Simulation summary

optB86b-vdW run on 2D heterojunction of monolayer HfSe2 and polar α-In2Se3-structured monolayer In2Te3, 2×2 on √3×√3 cells, rotated by 30°, the polar layer strained to fit, as the polar layer's dipole switches from away from HfSe2 to toward it (remark: not checked against measurements; rough, as the gap is nearly or fully closed) finished: change in the electrostatic potential step (vacuum above minus below) = 1.342 V, change in the valence band offset (HfSe2's edge minus the polar layer's) = -0.505 eV, change in the conduction band offset (HfSe2's edge minus the polar layer's) = -0.509 eV, change in the mean electrostatic potential at HfSe2's atoms relative to the polar layer's = 0.503 V
rev-vdW-DF2 run on 2D heterojunction of monolayer GaSe and polar α-In2Se3-structured monolayer In2Te3, 2×2 on √3×√3 cells, rotated by 30°, the polar layer strained to fit, as the polar layer's dipole switches from away from GaSe to toward it (remark: not checked against measurements) finished: change in the electrostatic potential step (vacuum above minus below) = 1.562 V, change in the mean electrostatic potential at GaSe's atoms relative to the polar layer's = 0.742 V